Computed values

r2SCANh run on ordered Mg0.2Hg0.2Zn0.6Se in R3m finished: calculated min. direct gap = 1.363 eV
PBEsol+DMFT run on Cu3Au-type Pd3Sn, ε_biax = -0.75% in the (111) plane finished: highest long-lived on-site d-electron moment in the paramagnetic (PM) phase = 0.006 Bohr magnetons, instantaneous d-shell moment (maximum over sites) = 0.674 Bohr magnetons, effective mass enhancement = 1.027
PBEsol run on Li2SiTe3 in Cc finished: conduction-band effective mass = 1.12 mₑ
r2SCAN run on CoCu2Ag2 in P3m1, at 16 GPa finished: magnetic moment per atom = 0.39 μB/atom
WC run on Pt6CdAg3 in Pm, ε_biax = +2.25% in the (010) plane finished: density of electronic states g(E) within roughly 0.2 eV on either side of the Fermi level = 0.654 states/eV per atom
r2SCAN run on Na2CdCl4 in Cmmm finished: calculated min. direct gap = 4.639 eV
PBEsol run on MgCrBr6 in R-3 finished: minimum optical phonon frequency ω_min at the Γ point (imaginary modes negative) = 69.32 1/cm
HSE06 run on CaBi2TiO6 in R3, at a pressure of 6 GPa finished: calculated min. direct gap = 4.037 eV